DFT results

1. Hf3MnPd12 [P4/mmm]: PBEsol DOS near EF (about ±0.4 eV) 0.373 states/eV per atom, spin polarization near the Fermi level 14.80 %, maximum spin magnetic moment on a single atom 4.016 μ_B